First-principles data

Calculations on YScO₄ (#8) (+1% biaxial strain parallel to (001)) with HSE06 yield a computed band gap of 5.40 eV.